Crystal  Symmetry  System  Method  Remark  top zone-centre optical mode [cm^-1]
La2ScAlO6  R-3  on the lattice of La2LuAlO6  DFT (LDA)  without LO-TO splitting  678
Ge5Si  P3m1  +0.75% biaxial strain in the (11-20) plane  DFT-PBE  without LO-TO splitting  375
AgBP2S6  -  sheet, +1.5% biaxial strain in its plane  MACE-MPA-0 (machine-learned potential)  without LO-TO splitting  633
CdHgZnSe3  P3m1, #156  -  DFT-PBE  doubtful: the pseudopotential, basis or grid may have caused an error; without LO-TO splitting  221
Zn4Te3Se  P-43m  -  DFT-PBEsol  without LO-TO splitting  190
AsGa2AlN4  P-4m2, #115  -  DFT (LDA)  without LO-TO splitting  688
ordered TiSi0.5Ge0.5  P2/m, #10  [100] axis strained uniaxially by -2.4%  DFT-PBE  without LO-TO splitting  340
MgHgZnO3  P3m1, #156  -  DFT-PBEsol  without LO-TO splitting  575
RuAl2  I4/mmm, #139  +0.5% (001) biaxial strain  DFT-PBEsol  without LO-TO splitting  450
NaLiS  P6_3/mmc, #194  -  PET-OMAD-S+D3(BJ) (machine-learned potential)  without LO-TO splitting  464
Cu4In3GaO8  C2/m  -  MACE-MPA-0+D3(BJ) (machine-learned potential)  without LO-TO splitting  628
MnFePtNi9  P3m1, #156  -  PET-OMat-S (machine-learned potential)  without LO-TO splitting  280
VW2N3  P-6m2, #187  -  SevenNet-0 (machine-learned potential)  without LO-TO splitting  575
TiSiC2  P6_3mc, #186  -  SevenNet-l3i5 (machine-learned potential)  without LO-TO splitting  790
GeSb2Se4  -  sheet  DFT-PBE  without LO-TO splitting  212
ScPb2NbO6  Amm2, #38  +2% biaxial strain in (001), no Poisson relaxation  DFT-PBEsol  without LO-TO splitting  692